compound, space group, system, functional, result
Zr2Ni, I4/mcm, "+2.4% uniaxial strain along [100], other dimensions held", EAM (force field), "energy relative to the unstrained cell 4.413 meV/atom; uniaxial stress, positive in tension 3.212 GPa"
antifluorite dimagnesium silicide, -, "+3% strain along the [001] axis, no transverse cell relaxation", LAK, "energy relative to the unstrained cell 7.666 meV/atom; uniaxial stress, positive in tension 3.841 GPa"
SrGaSiH, P3m1, +1.2% biaxial strain in the (0001) plane, PET-OMat-S (machine-learned potential), "energy relative to the unstrained cell 2.556 meV/atom; mean in-plane stress, positive in tension 1.751 GPa"
aluminium arsenide, -, "+1% strain along the [111] axis, no transverse cell relaxation", DFT-PBEsol, "energy relative to the unstrained cell 0.976 meV/atom; uniaxial stress, positive in tension 1.380 GPa"
AlB3N4, "P-43m, cubic", +2.25% shear deformation between [110] and [001], MACE-MPA-0 (machine-learned potential), energy relative to the unstrained cell 2.880 meV/atom; shear stress 5.812 GPa
rutile GeO2, P42/mnm, "+3% biaxial strain in the (001) plane, other dimensions held", MACE-MPA-0 (machine-learned potential), "energy relative to the unstrained cell 19.40 meV/atom; mean in-plane stress, positive in tension 9.563 GPa"
zinc-blende CdS, F-43m, +1.2% uniaxial strain along [111], PBE+D4, "energy relative to the unstrained cell 0.733 meV/atom; uniaxial stress, positive in tension 0.777 GPa"
AlInN2, "R3m, rhombohedral", ε_biax = +1% in the (0001) plane, PET-MAD-S 1.6 (machine-learned potential), "energy relative to the unstrained cell 2.864 meV/atom; mean in-plane stress, positive in tension 3.499 GPa"
zinc-blende beryllium selenide, -, +2.4% axial strain in the [110] direction, DFT-PBE, "energy relative to the unstrained cell 4.062 meV/atom; uniaxial stress, positive in tension 3.035 GPa"
hexagonal lithium iodide, -, +3% shear deformation between [11-20] and [0001], SCAN, energy relative to the unstrained cell 0.203 meV/atom; shear stress 0.099 GPa
Cu, Fm-3m, +1.6% biaxial strain in the (001) plane, EAM (force field), "energy relative to the unstrained cell 1.798 meV/atom; mean in-plane stress, positive in tension 1.510 GPa"
platinum, -, ε_biax = -3% in the (001) plane, SevenNet-l3i5 (machine-learned potential), "energy relative to the unstrained cell 19.45 meV/atom; mean in-plane stress, positive in tension -7.161 GPa"
C15 Zn2Zr, "Fd-3m, cubic", -3% axial strain in the [001] direction, PET-MAD-S 1.6 (machine-learned potential), "energy relative to the unstrained cell 8.659 meV/atom; uniaxial stress, positive in tension -5.676 GPa"
rock-salt CaS, Fm-3m, "+1.6% biaxial strain in the (111) plane, other dimensions held", DFT-PBEsol, "energy relative to the unstrained cell 4.986 meV/atom; mean in-plane stress, positive in tension 2.185 GPa"
hexagonal InGaO3, P63/mmc, "+1.6% uniaxial strain along [0001], other dimensions held", DFT-PBEsol, "energy relative to the unstrained cell 2.239 meV/atom; uniaxial stress, positive in tension 4.264 GPa"
2H-carborundum, "P63mc, hexagonal", -2.4% axial strain in the [0001] direction, revPBE, "energy relative to the unstrained cell 10.15 meV/atom; uniaxial stress, positive in tension -12.70 GPa"
Ruddlesden-Popper distrontium titanate, "I4/mmm, tetragonal", "-1.5% strain along the [001] axis, no transverse cell relaxation", DFT-PBEsol, "energy relative to the unstrained cell 2.705 meV/atom; uniaxial stress, positive in tension -4.049 GPa"
CuAu-ordered Ga2PAs, "P-4m2, tetragonal", "-3% (001) biaxial strain, out-of-plane dimension fixed", PET-OMAD-S (machine-learned potential), "energy relative to the unstrained cell 20.56 meV/atom; mean in-plane stress, positive in tension -5.532 GPa"
CsBr2F, P4/mmm, "+3% biaxial strain in the (001) plane, other dimensions held", PET-OMAD-S (machine-learned potential), "energy relative to the unstrained cell 5.271 meV/atom; mean in-plane stress, positive in tension 0.795 GPa"
AlBPSb, "P3m1, trigonal", +2.4% axial strain in the [0001] direction, DFT (r2SCAN), "energy relative to the unstrained cell 7.546 meV/atom; uniaxial stress, positive in tension 5.090 GPa"
PtNa2H4, "I4/mmm, tetragonal", ε_biax = -1% in the (001) plane, DFT (r2SCAN), "energy relative to the unstrained cell 0.524 meV/atom; mean in-plane stress, positive in tension -0.671 GPa"
AlIn2N3, "P-3m1, trigonal", +4.5% shear deformation between [0001] and [11-20], PET-OMAD-S+D3(BJ) (machine-learned potential), energy relative to the unstrained cell 8.358 meV/atom; shear stress 5.369 GPa
alpha-dilithium oxide, -, ε_biax = +2% in the (001) plane, PET-OMAD-S (machine-learned potential), "energy relative to the unstrained cell 4.223 meV/atom; mean in-plane stress, positive in tension 4.102 GPa"
hexagonal diamond elemental silicon, "P63/mmc, hexagonal", "+3% (10-10) biaxial strain, out-of-plane dimension fixed", DFT (r2SCAN), "energy relative to the unstrained cell 26.31 meV/atom; mean in-plane stress, positive in tension 6.550 GPa"